With DFT (r2SCAN), we obtain for vacancy-mediated migration of silver in TiSi₂ in Cmcm (on the Si site, paired with a V_Si, axes a < c < b) (remark: this method missed its lab check) a diffusion activation energy at constant vacancy concentration of 1.04 eV. With RPBE on r²SCAN geometries, we obtain for vacancy-mediated migration of silver in TiSi in Pnma (Ti-site substitution plus Ti vacancy, b < c < a cell convention) (remark: the same calculation in r2SCAN missed its lab check) a diffusion activation energy at constant vacancy concentration of 2.69 eV. Calculations on vacancy-mediated migration of zinc in RhSi in Pnma (at a Si lattice site with a paired Si vacancy, cell axes ordered b < a < c) with DFT (r2SCAN) (remark: this method missed its lab check) yield a diffusion activation energy at constant vacancy concentration of 0.61 eV. With RPBE on r²SCAN geometries, we obtain for vacancy-mediated migration of cobalt in MoSi₂ in I4/mmm (occupying the Mo lattice site, associated with a missing Mo atom) (remark: the same calculation in r2SCAN missed its lab check; may not be converged with the cell's size; an upper bound; a lower path may be missing) a diffusion activation energy at constant vacancy concentration of 5.54 eV. Calculations on vacancy-mediated migration of zinc in MoC in P-6m2 (occupying the C lattice site, associated with a missing C atom) with PBEsol on r²SCAN geometries (remark: the same calculation in r2SCAN missed its lab check) yield a diffusion activation energy at constant vacancy concentration of 1.65 eV. With optB86b-vdW on r²SCAN geometries, we obtain for vacancy-mediated migration of calcium in Nb₄N₃ in I4/mmm (occupying the Nb lattice site, associated with a missing Nb atom) (remark: the same calculation in r2SCAN missed its lab check) a diffusion activation energy at constant vacancy concentration of 3.34 eV. With optB86b-vdW on r²SCAN geometries, we obtain for vacancy-mediated migration of manganese in TaB₂ in P6/mmm (occupying the Ta lattice site, associated with a missing Ta atom) (remark: the same calculation in r2SCAN missed its lab check; an upper bound) a diffusion activation energy at constant vacancy concentration of 4.95 eV. With RPBE on r²SCAN geometries, we obtain for vacancy-mediated migration of iridium in NbC in Fm-3m (occupying the Nb lattice site, associated with a missing Nb atom) (remark: the same calculation in r2SCAN missed its lab check; the ideal crystal is unstable in this method) a diffusion activation energy at constant vacancy concentration of 3.69 eV. Calculations on Zn migration by the vacancy mechanism in WC in P-6m2 (on C's site, paired with a vacancy of C) with RPBE on r²SCAN geometries (remark: the same calculation in r2SCAN missed its lab check) yield a diffusion activation energy at constant vacancy concentration of 2.35 eV. Calculations on vacancy-mediated migration of antimony in W₂C in P-31m (occupying the W lattice site, associated with a missing W atom) with PBEsol on r²SCAN geometries (remark: the same calculation in r2SCAN missed its lab check) yield a diffusion activation energy at constant vacancy concentration of 2.02 eV. Calculations on vacancy-mediated migration of titanium in VN in P-6m2 (occupying the V lattice site, associated with a missing V atom) with DFT (r2SCAN) (remark: this method missed its lab check) yield a diffusion activation energy at constant vacancy concentration of 2.12 eV. Calculations on K migration by the vacancy mechanism in Ta2AlC in P63/mmc (on Al's site, paired with a vacancy of Al) with RPBE on r²SCAN geometries (remark: the same calculation in r2SCAN missed its lab check) yield a diffusion activation energy at constant vacancy concentration of 0.49 eV. Calculations on vacancy-mediated migration of beryllium in IrSi in Pnma (at a Si lattice site with a paired Si vacancy, cell axes ordered b < a < c) with optB86b-vdW on r²SCAN geometries (remark: the same calculation in r2SCAN missed its lab check) yield a diffusion activation energy at constant vacancy concentration of 0.69 eV. Calculations on vacancy-mediated migration of iridium in AlOs in Pm-3m (occupying the Al lattice site, associated with a missing Al atom) with DFT (r2SCAN) (remark: this method missed its lab check; an upper bound) yield a diffusion activation energy at constant vacancy concentration of 3.74 eV. With RPBE on r²SCAN geometries, we obtain for vacancy-mediated migration of tantalum in Al₃Ru₂ in I4/mmm (occupying the Al lattice site, associated with a missing Al atom) (remark: the same calculation in r2SCAN missed its lab check; a lower, disordered structure isn't counted) a diffusion activation energy at constant vacancy concentration of 1.28 eV. With optB86b-vdW on r²SCAN geometries, we obtain for vacancy-mediated migration of lanthanum in AlV₂C in P6₃/mmc (occupying the Al lattice site, associated with a missing Al atom) (remark: the same calculation in r2SCAN missed its lab check; may not be converged with the cell's size) a diffusion activation energy at constant vacancy concentration of -0.02 eV.